Task: estimate the HSEsol result for Tl24SrZn7Cl40 (space group I-4m2).
Answer: theoretical electronic band gap E$_g$ with SOC included 3.58 eV, density 5.70 g cm⁻³ and E$_{hull}$ (compound itself excluded from the hull) 19 meV/atom

Q: What does HSE give for tetragonal Ag7 Li1 Nb4 O24 Ta4 (space group I4mm, tetragonal)?
A: The theoretical electronic band gap E$_g$ with SOC included is 2.87 eV, the density is 7.48 g cm⁻³ and the E$_{hull}$ (compound itself excluded from the hull) is 45 meV/atom.